Crystal, Symmetry, System, Method, Remark, Result
CaAgGe2, -, "(010) film, about 8 Å thick (on the ordered crystal's own axes), with Cd for the outermost Ag", GGA-PBEsol, -, computed band gap 0.0 eV
BaAuGe, P213, -, SOGGA, -, density of states N(E) averaged over approximately EF ± 0.4 eV 0.491 states/eV per atom
VCu2, Immm, -, GGA-PBEsol, doubtful: it relaxed to a cell whose proportions differ from the given one's by over 8%, computed band gap 0.0 eV
RhPd2In4, I4/mmm, "neutral Pd vacancy (VPd), relative to the pure elements, supercell of 28 atoms", LDA, doubtful: it includes the strain energy of another functional's geometry, E_form 1.0 eV
Pd8SnPb3, Pm, -, r²SCAN, doubtful: it includes the strain energy of another functional's geometry, ΔE_mix vs. Pnma Pd2Sn and Pnma Pd2Pb 4.994 meV per atom
Fr2PdBr6(111) slab, Fm-3m, film 6.2 angstroms in thickness, BEEF-vdW, -, E_vac − E_VBM 6.3 eV
Be12W, I4/mmm, -, revTPSS, -, density of states N(E) averaged over approximately EF ± 0.4 eV 0.150 states/eV per atom
Gd3Pd3CdSn2, Amm2, -, HSE, -, volume 22 Å^3/atom